First-principles data

| compound | symmetry | system | theory | remark | DOS within ~0.2 eV of E_F [states/eV per atom] |
|---|---|---|---|---|---|
| TlAlAs2 | P4/mmm | at 3 GPa | DFT-PBE | doubtful | 0.362 |